a-In–Ga–Zn–O with cation ratio In:Ga:Zn = 2:1:1, O atom (bonded to 2 In and 1 Ga at 1.87 to 2.17 Å) (the higher in coupling of 2 such), defect-free, quenched sample 7 / LAK on r2SCAN geometries (remark: such values missed their lab check; a learned potential made the glass) / NQCC C_Q for ¹⁷O: 4.86 MHz
In-Zn-O in the amorphous phase (In:Zn at. ratio 1:1), O atom (bonded to 2 In and 2 Zn; 2.90 Å from the defect) at an O vacancy (charge 0; the missing O was bonded to 3 In; nearest metals In at 1.8 Å, In at 1.9 Å, In at 2.7 Å, Zn at 3.0 Å and Zn at 3.3 Å) / r2SCAN meta-GGA (remark: such values missed their lab check; a learned potential made the glass) / NQCC C_Q for ¹⁷O: 2.30 MHz / EFG asymmetry parameter η: 0.29